First-principles data

r²SCAN+rVV10 run on Si(OEt)4 adsorbed on fluorinated anatase TiO2(101), with 5.2 terminal F and 5.2 bridging F per nm², molecular adsorption, coverage 0.86 nm⁻² (remark: the gap nearly closes, so it's sensitive to the cell and method) finished: shortest nonbonded distance from adsorbate H to surface Ti = 3.20 Å